1. (1 1 0) ScAgZn$_{2}$ surface in F$\bar{4}$3m, 11.3 Å thick: DFT (LDA) (remark: doubtful: it includes the strain energy of another functional's geometry) surface energy per unit area 1.49 J/m²
2. (0 1 0) MgLu$_{2}$TiO$_{6}$ surface in P2$_{1}$/c, 8.3 Å thick: DFT-PBEsol surface energy per unit area 1.40 J/m²
3. (1 0 0) TlHF$_{2}$ surface in I4/mcm, 11.7 Å thick: hybrid DFT (HSE06) surface energy per unit area 0.11 J/m²
4. CaMgIn in Pnma, (001) surface, 8.7 Å film: AM05 surface energy per unit area 0.89 J/m²
5. UWC2 in Pnma, (001) surface, 11.0 Å film: PET-OMat-S (machine-learned potential) surface energy per unit area 2.78 J/m²
6. (1 0 0) BaPt$_{4}$Si$_{4}$ surface in I4/m, 16.9 Å thick: r²SCAN+SOC (remark: doubtful: it includes the strain energy of another functional's geometry) surface energy per unit area 1.27 J/m²
7. CaCdPH in P63mc, (11-20) surface, 6.3 Å film: DFT-PBEsol surface energy per unit area 0.79 J/m²
8. Ti2NbAl5 in I4/mmm, (100) surface, 5.9 Å film: hybrid DFT (HSE06) (remark: doubtful: it includes the strain energy of another functional's geometry) surface energy per unit area 1.88 J/m²